Calculated properties

a-InGaZnO4 at a low density of 4.75 g/cm³, Ga atom (bonded to 4 O; 3.81 Å from the defect) at interstitial H (charge -1; as a hydroxyl; nearest metals Zn at 2.4 Å, In at 2.7 Å, In at 2.8 Å, Zn at 2.9 Å and In at 2.9 Å) by HSE06 on r²SCAN geometries (remark: such values missed their lab check; a learned potential made the glass; metals trap two of the electrons, and in HSE06 such forms are almost never as stable as charge +1; includes a lasting rearrangement of the glass) → ⁷¹Ga NMR quadrupolar coupling parameter C_Q 30.8 MHz
amorphous In-Ga-Zn-O (In:Ga:Zn = 1:3:2), Ga atom (bonded to 4 O; 3.64 Å from the defect) at interstitial H (charge +1; as a hydroxyl; nearest metals Ga at 2.3 Å, Zn at 2.4 Å, Zn at 2.7 Å, Zn at 2.7 Å and Ga at 3.2 Å) by DFT (r2SCAN) (remark: such values missed their lab check; a learned potential made the glass) → ⁷¹Ga NMR quadrupolar coupling parameter C_Q 20.9 MHz, asymmetry ηQ of the quadrupole coupling tensor 0.27
Ga2O3 with an amorphous structure, Ga atom (bonded to 5 O; 2.19 Å from the defect) at an O vacancy (charge +2; the missing O was bonded to 3 Ga; nearest metals Ga at 1.8 Å, Ga at 2.2 Å, Ga at 2.4 Å, Ga at 2.4 Å and Ga at 3.2 Å) by HSE06 on r²SCAN geometries (remark: such values missed their lab check; a learned potential made the glass; includes a lasting rearrangement of the glass; the sign means little, as η is near 1) → ⁷¹Ga NMR quadrupolar coupling parameter C_Q 10.8 MHz